First-principles data

- TiMoAl [#156]: EAM (force field) lowest optical phonon at the zone centre (negative if imaginary) 68.33 cm⁻¹
- BAl2P2As [Imm2]: PET-OMAD-S (machine-learned potential) lowest optical phonon at the zone centre (negative if imaginary) 132.8 cm⁻¹
- lithium indium ditelluride (LiInTe2) [#160]: PBE lowest optical phonon at the zone centre (negative if imaginary) 34.77 cm⁻¹
- MgFeF4 [#65], ε_[001] = -0.75%, uniaxial: PET-OMat-S (machine-learned potential) lowest optical phonon at the zone centre (negative if imaginary) 57.95 cm⁻¹
- LaY2AlO6 [#8]: MACE-MPA-0+D3(BJ) (machine-learned potential) lowest optical phonon at the zone centre (negative if imaginary) 64.02 cm⁻¹
- sulvanite-type copper niobium sulfide, ε_[001] = +1%, uniaxial: MACE-MPA-0 (machine-learned potential) lowest optical phonon at the zone centre (negative if imaginary) 76.29 cm⁻¹
- Mg3SeTe2 [#44]: MACE-MPA-0 (machine-learned potential) lowest optical phonon at the zone centre (negative if imaginary) 49.86 cm⁻¹
- Sc2ZrO5 [#36]: MACE-MPA-0 (machine-learned potential) lowest optical phonon at the zone centre (negative if imaginary) 108.9 cm⁻¹
- LiAgCS3 [#9]: MACE-MPA-0 (machine-learned potential) lowest optical phonon at the zone centre (negative if imaginary) 37.99 cm⁻¹
- ZrSiC2 [P3m1]: PBEsol lowest optical phonon at the zone centre (negative if imaginary) 20.12 cm⁻¹
- scandium orthoaluminate (ScAlO3) [#12]: PBEsol lowest optical phonon at the zone centre (negative if imaginary) 109.3 cm⁻¹, mean electronic relative permittivity 3.811, long-wavelength refractive index (mean over directions) 1.952
- rock-salt tantalum(IV) carbide, -1% equibiaxial strain in (001): PET-OMat-S (machine-learned potential) lowest optical phonon at the zone centre (negative if imaginary) 502.8 cm⁻¹
- ordered GaTe0.5Se0.5 [#187], under an applied pressure of 2 GPa: PBE+D3(BJ) lowest optical phonon at the zone centre (negative if imaginary) 25.56 cm⁻¹
- Cs2MoNaF6 [#225]: r2SCAN lowest optical phonon at the zone centre (negative if imaginary) 75.57 cm⁻¹
- tetragonal zirconium(IV) oxide, under biaxial strain of -3.6% in the (001) plane, other dimensions fixed: PBE lowest optical phonon at the zone centre (negative if imaginary) 151.7 cm⁻¹
- 1T-stannic selenide [#164]: LDA lowest optical phonon at the zone centre (negative if imaginary) 135.0 cm⁻¹